Computed values

surface reaction SiClF$_{2}$_ads → SiClF_ads + F_ads on NiSi(010) terminated by both Ni and Si atoms (axis convention b < a < c) / RPBE//rev-vdW-DF2 / activation barrier from the adsorbed reactant: 0.43 eV
breakup of surface-bound RhCl(PF₃)₂ into adsorbed RhCl(PF₃) and PF₃ fragments on the (111) face of rhodium already carrying 6.4 CH₃ per square nanometer, simulation cell of 1.57 nm² in the surface plane / RPBE//rev-vdW-DF2 (remark: the barrier may be too high, as the path starts above the reactants' lowest state) / activation barrier from the adsorbed reactant: 0.97 eV / energy of the transition state relative to the gas-phase reactant: 0.46 eV / energy of the transition state less that on the clean surface, both relative to the gas: 1.87 eV
surface reaction Al(CH$_{3}$)Br$_{2}$_ads → AlBr$_{2}$_ads + CH$_{3}$_ads at the Al/Sc-terminated (111) surface of Al$_{3}$Sc / RPBE//rev-vdW-DF2 / activation barrier from the adsorbed reactant: 0.93 eV / energy of the transition state relative to the gas-phase reactant: -0.01 eV
loss of one H atom from adsorbed Co(CH$_{2}$CHCH$_{2}$) to the Co/Si-terminated CoSi(100) surface, leaving Co(CH$_{2}$CHCH)* and H* / optB88-vdW//rev-vdW-DF2 (remark: the same calculation in rev-vdW-DF2 missed its lab check) / activation barrier from the adsorbed reactant: 0.75 eV
surface decomposition of CNH* to CN* + H* on the Si termination of NbSi$_{2}$(10-12) / rev-vdW-DF2 (remark: this method missed its lab check; the surface itself rearranges) / activation barrier from the adsorbed reactant: 1.37 eV
Si$_{2}$H$_{6}$* → SiH$_{3}$SiH$_{2}$* + H* on Si-terminated C54-TiSi$_{2}$(111) (8.8 preadsorbed Si/nm²), simulation cell of 1.36 nm² in the surface plane / RPBE//rev-vdW-DF2 (remark: the reactant is unbound in this method, so this means little) / activation barrier from the adsorbed reactant: 0.95 eV
splitting of adsorbed SiH$_{2}$Br into adsorbed SiH$_{2}$ and one bromine adatom on the silicon-terminated (10-11) plane of hexagonal MoSi$_{2}$ / optB88-vdW//rev-vdW-DF2 (remark: the same calculation in rev-vdW-DF2 missed its lab check) / activation barrier from the adsorbed reactant: 0.03 eV
splitting of surface-bound Ti(CH$_{3}$CH(CH$_{3}$)OH)(NH) into Ti(NH) and CH$_{3}$CH(CH$_{3}$)OH adsorbates on the nitrogen/titanium-terminated (100) face of TiN / RPBE//rev-vdW-DF2 / activation barrier from the adsorbed reactant: 0.76 eV
the reaction Ti(CH3)2Cp2* → Ti(CH3)Cp2* + CH3* on Al-terminated Al3Ti(110) / r2SCAN+rVV10//rev-vdW-DF2 (remark: the same calculation in rev-vdW-DF2 missed its lab check; may include the slab's own magnetism; it probably has a faster way to split; an earlier saddle may be higher) / activation barrier from the adsorbed reactant: 0.10 eV / energy of the transition state relative to the gas-phase reactant: -0.58 eV
CH$_{3}$NH(a) → CH$_{3}$(a) + NH(a) on the ruthenium (10-11) surface / RPBE//rev-vdW-DF2 / activation barrier from the adsorbed reactant: 1.32 eV
loss of one H atom from adsorbed HCOOH to the Mo(110) surface, leaving HCOO* and H*, at an oxygen precoverage of 6.2 atoms per nm², simulation cell of 1.12 nm² in the surface plane / optB88-vdW//rev-vdW-DF2 (remark: the same calculation in rev-vdW-DF2 missed its lab check on clean surfaces' barriers; the layer rearranges into a higher form than its reference, and a lower one may exist; the barrier may be too high, as the path starts above the reactants' lowest state) / activation barrier from the adsorbed reactant: 0.49 eV
the reaction SiH3I* → SiH2I* + H* on Si-terminated CoSi2(111) / RPBE//rev-vdW-DF2 (remark: the saddle is mainly another motion than the bond's breaking; the reactant is unbound in this method, so this means little) / activation barrier from the adsorbed reactant: 0.38 eV